clean W(110), H2O adsorbed on a full inhibitor layer of ethanethiol (bound by EtSH → C2H5S* + ½ H2; 6.1 per nm²), surface cell area 1.48 nm², p = 10 Pa / transition-state theory on optB88-vdW//r²SCAN+rVV10 (remark: r2SCAN+rVV10 missed its lab check on layers' densities and losses) / log10 of the equilibrium fractional coverage of the molecular (non-dissociated) precursor state at 250 °C, ignoring its reactions: -7.7
bare TiN(100), TiI4 adsorbed on a full inhibitor layer of butanethiol (bound by BuSH → C4H9S* + ½ H2; 5.6 per nm²), 1.78 nm² cell, gas at 10 Pa / transition-state theory on r²SCAN+rVV10 (remark: not checked against measurements; its electronic state is in doubt; the reference layer relaxed to a lower form; with estimated vibrations) / log10 of the equilibrium fractional coverage of the molecular (non-dissociated) precursor state at 400 °C, ignoring its reactions: -11.1